DD-PBE0 predicts that F on O's site in amorphous InGaZnO4 of low density (5.53 g/cm³) (at an O site originally bonded to Ga at 1.86 Å, Zn at 1.96 Å, In at 2.11 Å) (remark: a learned potential made the glass; not checked against measurements; one site in one model) has a Fermi level, counted upwards from the conduction band minimum, at which the ion takes two electrons and parts into a neutral O vacancy and a distant ion (charge +1) of -0.03 eV.